Crystal	Symmetry	experiment	Theory	Enthalpy of formation [eV atom⁻¹]
C$_5$Gd$_4$Ni$_3$	No. 12	-	r²SCAN	-0.36
CrLiO$_4$Ti	No. 74	-	r²SCAN	-2.82
In$_2$Pt$_2$Sc	No. 59	-	r²SCAN	-0.89
B$_4$CrTi	No. 191	-	r²SCAN	-0.72
B$_{16}$Co$_7$O$_{32}$Sn	No. 5	-	r²SCAN+U	-2.23
Sc3MgAl	Cmcm	-	r²SCAN	-0.23
In$_{12}$O$_{28}$RhV$_3$	No. 1	-	r²SCAN	-1.86
Sr6Pt	Pnma	-	r²SCAN	-0.35
Mn(IO3)2	P21	Mn(IO3)2 (phase not stated): formation enthalpy -160 kcal/mol (298 K)	HSE06	-0.64
GaLa$_7$O$_{48}$Sb$_8$Ti$_8$	No. 149	-	PBEsol	-2.56
orthorhombic terbium nickel germanide (TbNiGe₂)	Immm	-	r²SCAN	-0.75
LaGaTe2	R-3m	-	HSE06+D3	-1.15